Calculated properties

Within PBEsol, TiCuB (Cmcm) is found to have a Debye temperature from elastic constants of 704.0 K.
The (11-20) surface plane of Cd4HgSe5 (R3m, no. 160) (film thickness 6.5 Å) was studied in HSE06, where its conduction band minimum below the vacuum level equals 3.99 eV.
Within r²SCAN, the (11-20) surface plane of TaW2MoP4 (P-6m2, no. 187) (film thickness 4.8 Å) is found to have an average DOS within approximately ±0.2 eV of the Fermi level of 0.389 states/eV per atom.
A nanosheet of W2S3Se (Cm, no. 8) (2 layers thick) was studied in optB88-vdW, where its harmonic mean of the directional hole effective masses equals 1.181 m₀.
A neutral Br-site vacancy (V_Br) (next to 1 Cu) in CuZrBr6 (C2, no. 5) (32-atom host supercell, chemical potentials taken from the elemental phases) was studied in r2SCAN+D3(BJ)-ATM (remark: doubtful: it includes the strain energy of another functional's geometry), where its formation energy E_f equals 1.21 eV.
The (10-10) surface plane of Fe2Rh3Cu (P-3m1, no. 164) (film thickness 3.6 Å) was studied in PBEsol, where its work function Φ equals 4.68 eV.
Within r²SCAN, Zn2Cd3STe4 (Cm, no. 8) is found to have an average volume per atom of 30.2 Å3/atom.
SmRh2B2C (I4/mmm, no. 139) was studied in PBEsol+U, where its calculated band-gap energy equals 0.00 eV.
A Ta-for-Sb substitution (Ta_Sb) (site 2 of 2) in hexagonal GeSb4Te7 (P-3m1, no. 164) (sublattice concentration 1/12) was studied in PBEsol, where its net magnetic moment of the simulation cell (spin only) equals 1.957 Bohr magnetons and its highest spin magnetic moment among all atomic sites equals 1.603 Bohr magnetons.
Within r2SCAN+D3(BJ), MgScCu2 (Fm-3m, no. 225) is found to have an average DOS within approximately ±0.4 eV of the Fermi level of 0.582 states/eV per atom.
A film with its surfaces parallel to the (0001) planes of Mg6Ir2Rh (about 8 Å thick, orientation given in the ordered crystal's axes, with silver in place of the outermost magnesium) was studied in HISS, where its calculated band-gap energy equals 0.00 eV.
Within r²SCAN, a N-for-C substitution (N_C) in Ti2GaC (R3m, no. 160) (sublattice concentration 1/7) is found to have a cell parameter a of 3.052 angstrom, a c-axis length of 20.13 angstrom, an average bond length at the dopant site (6 nearest neighbors) of 2.087 angstrom and a relative change in mean atomic volume of -0.812 %.